Calculated properties

When ScIn2F5 in C2/c is calculated with HSE06 hybrid DFT, the calculated bandgap energy is 2.8 eV. When orthorhombic La3Pt2Au3 in Cmcm, No. 63 is calculated with r2SCAN meta-GGA, the calculated bandgap energy is 0.0 eV. When tetragonal Y2NiCu4Ga3 in P-4m2, No. 115 is calculated with r2SCAN meta-GGA, the calculated bandgap energy is 0.0 eV. When monoclinic Na2BaCuV2O8 in C2/c, No. 15 is calculated with HSE06 hybrid DFT, the calculated bandgap energy is 3.9 eV. We ran HSE06 hybrid DFT on tetragonal LiThAsO in P4/nmm, No. 129 and found that its calculated bandgap energy is 1.1 eV. We ran HSE06 hybrid DFT on trigonal BiFeIO6 in P-31c, No. 163 and found that its calculated bandgap energy is 1.2 eV. When tetragonal Cr8ZnAl3 in P4/mmm, No. 123 is calculated with r2SCAN meta-GGA, the calculated bandgap energy is 0.0 eV. We ran HSE06 hybrid DFT on rhombohedral RaCN2 in R-3m, No. 166 and found that its calculated bandgap energy is 3.6 eV. When tetragonal Cu4HfS4 in I-42m, No. 121 is calculated with HSE06 hybrid DFT, the calculated bandgap energy is 2.9 eV. We ran HSE06 hybrid DFT on orthorhombic bismuth thiobromide in Pnma, No. 62 and found that its calculated bandgap energy is 2.6 eV. Measurements on BiSBr (Pnma) find an optical gap of 1.96 eV (optical absorption). We ran HSE06 hybrid DFT on monoclinic CaPb2As2O6 in C2/m, No. 12 and found that its calculated bandgap energy is 2.9 eV. When monoclinic Sr2AgMoO6 in P21/c, No. 14 is calculated with HSE06 hybrid DFT, the calculated bandgap energy is 1.4 eV.